rhombohedral ZnFe2HfO6 (R3, No. 146), under +1.5% shear between [0001] and [11-20]
functional: PET-OMat-S (machine-learned potential)
strain energy Es: 0.452 meV/atom
shear stress τ: 0.868 GPa

rhombohedral ordered Mg0.625Hg0.375S0.5Se0.5 (R3m, No. 160), ε_biax = +3% in the (0001) plane, all other strains zero
functional: PET-OMAD-S (machine-learned potential)
strain energy Es: 15.75 meV/atom
⟨σ∥⟩ (tension positive): 3.125 GPa